First-principles data

Formula & Symmetry & System & Theory & Remark & Principal ¹⁷O hyperfine value (smallest in size) [MHz] & Principal ¹⁷O hyperfine value (middle in size) [MHz] & Principal ¹⁷O hyperfine value (largest in size) [MHz] & Core-polarization part of the isotropic ¹⁷O hyperfine coupling [MHz] \\
\hline
monoclinic hafnia & - & Nb_Hf–C_O complex, charge +2, spin 1/2, on the O site with 3 Hf at a mean 2.08 Å, about C1 symmetry, nucleus: O with 1 C at 1.40 Å, 1 Nb at 2.19 Å and 2 Hf at 2.23 to 2.24 Å, 1.4 Å from the atom with the most spin & HSE & - & 1.13 & 3.50 & -35.6 & 9.49 \\
monoclinic zirconium dioxide & P21/c & Ta_Zr–Ge_Zr complex, charge 0, spin 1/2, about C1 symmetry, nucleus: O with 3 Zr at 2.09 to 2.18 Å, 2.54 Å from the atom with the most spin & HSE & this charge is never the stable one & -32.1 & -32.2 & -48.7 & 3.85 \\